DFT results

Compound  Space group  System  Theory  Remark  Surface energy [J/m2]
Mg2MnPd6  Pnma  (001) slab  r2SCAN meta-GGA  -  1.58
SrRh2B2  Fddd  (100) slab  r2SCAN meta-GGA  -  1.55
Ag2CdGeTe4  I-4  (213) slab  r²SCAN+rVV10  may be polar  0.46
RhPdSn  Pnma  (101) slab  r2SCAN meta-GGA  -  1.37
AgCu2PS4  I-4  (213) slab  r2SCAN meta-GGA  -  0.38
GdAl2  Fd-3m  (100) slab  r2SCAN meta-GGA  -  1.42
CsLiCrO4  P21/c  (001) slab, spin-paired calculation  r2SCAN meta-GGA  -  0.28
LaPdSb  P63/mmc  (10-12) slab  r²SCAN+rVV10  -  1.04